Calculated properties

CdHgS₂(110) (space group No. 31), 14.6 Å film by revTPSS (remark: doubtful: it includes the strain energy of another functional's geometry) => surface energy γ 0.2 J/m^2
ZrCuInBi(100) (space group No. 129), 6.3 Å film by DFT-PBE => surface energy γ 0.8 J/m^2